Computed values

Q: What does r2SCAN meta-GGA give for Cd2SeTe (space group P3m1)?
A: The transverse speed of sound in a polycrystal is 1.588 km/s and the elastic Debye temperature is 167.6 K.

Task: estimate the HSE06 hybrid DFT result for CoRh₄ (space group I4/m).
Answer: transverse speed of sound in a polycrystal 3.155 km/s and elastic Debye temperature 439.6 K

Q: What does r2SCAN meta-GGA give for MgMn₂NbO₆ (space group P1)?
A: The transverse speed of sound in a polycrystal is 3.678 km/s and the elastic Debye temperature is 552.3 K.

Task: estimate the DFT (PBEsol) result for Gd3TiO (space group P-4m2) (remark: doubtful).
Answer: transverse speed of sound in a polycrystal 2.265 km/s and elastic Debye temperature 270.1 K

Q: What does DFT (PBEsol) give for InMn₂PPd₄ (space group R3̄m)?
A: The transverse speed of sound in a polycrystal is 1.948 km/s and the elastic Debye temperature is 267.3 K.

Task: estimate the DFT-LDA result for RuCo2NiAl2 (space group P3m1) (remark: doubtful).
Answer: transverse speed of sound in a polycrystal 3.491 km/s and elastic Debye temperature 517.9 K

Q: What does DFT (PBEsol) give for EuMgAl3 (space group I-4m2)?
A: The transverse speed of sound in a polycrystal is 3.166 km/s and the elastic Debye temperature is 373.3 K.

Task: estimate the PET-OMat-S (machine-learned potential) result for C₃NbTa₂ (space group Cmmm).
Answer: transverse speed of sound in a polycrystal 3.804 km/s and elastic Debye temperature 561.1 K

Q: What does DFT (PBEsol) give for CsKHgPb (space group Ama2)?
A: The transverse speed of sound in a polycrystal is 0.944 km/s and the elastic Debye temperature is 90.54 K.

Q: What does PET-OMat-S (machine-learned potential) give for Ag₂CdSe₄Sn (space group Aem2)?
A: The transverse speed of sound in a polycrystal is 1.478 km/s and the elastic Debye temperature is 160.8 K.

Q: What does MACE-MPA-0 (machine-learned potential) give for GaInO₆Sc₂ (space group R3) (ordered R3 structure with 67% unlike-atom pairs)?
A: The transverse speed of sound in a polycrystal is 3.585 km/s and the elastic Debye temperature is 511.7 K.

Q: What does HSE06 hybrid DFT give for GdPdSn (space group P6̄2m)?
A: The transverse speed of sound in a polycrystal is 2.265 km/s and the elastic Debye temperature is 267.9 K.

Task: estimate the r2SCAN meta-GGA result for AuO₆SbSr₂ (space group C2/m) (in the Sr₂AuBiO₆ lattice).
Answer: transverse speed of sound in a polycrystal 2.467 km/s and elastic Debye temperature 331.5 K

Q: What does r2SCAN meta-GGA give for HfN (space group P6₃/mmc) (starting from the NiAs-type structure)?
A: The transverse speed of sound in a polycrystal is 3.241 km/s and the elastic Debye temperature is 468.3 K.
As measured, HfN (NaCl type, Fm-3m) has a Debye temperature of 291 K (298 K, diffraction, X-ray Debye-Waller factors).

Task: estimate the DFT (PBEsol) result for Ru2Co2Ni (space group I4mm).
Answer: transverse speed of sound in a polycrystal 3.729 km/s and elastic Debye temperature 545.9 K

Q: What does r2SCAN meta-GGA give for Ti2SiCrC4 (space group P3m1) (on the lattice of Ti2SiMoC4)?
A: The transverse speed of sound in a polycrystal is 4.357 km/s and the elastic Debye temperature is 628.0 K.